Calculations on a vacancy–zirconium defect pair (Va_N–Zr_Al) in aluminum nitride (charge 0, spin 1, about Cs symmetry, nucleus: Al with 3 N at 1.89 to 1.92 Å, 2.84 Å from the atom with the most spin) with HSE06 yield a ²⁷Al nuclear quadrupole coupling constant (NQCC) of 6.99 MHz, an asymmetry parameter η of 0.20, a net spin within the atom's Voronoi cell of 0.200 electrons, a s-orbital spin population in the atom's PAW sphere of 0.014 electrons, a p-orbital spin population in the atom's PAW sphere of 0.035 electrons and a Nd↑ − Nd↓ in the atom's PAW sphere of 0.012 electrons. Calculations on a vacancy–carbon defect pair (Va_Al–C_Al) in α-aluminium oxide (R-3c, #167) (charge 0, spin 1, about C1 symmetry, nucleus: Al with 6 O at 1.81 to 2.05 Å, 10.75 Å from the atom with the most spin) with HSE06 (remark: the ground state is unsure) yield a ²⁷Al nuclear quadrupole coupling constant (NQCC) of 5.63 MHz, an asymmetry parameter η of 0.06, a net spin within the atom's Voronoi cell of -0.007 electrons, a s-orbital spin population in the atom's PAW sphere of -0.002 electrons, a p-orbital spin population in the atom's PAW sphere of -0.004 electrons and a Nd↑ − Nd↓ in the atom's PAW sphere of -0.001 electrons.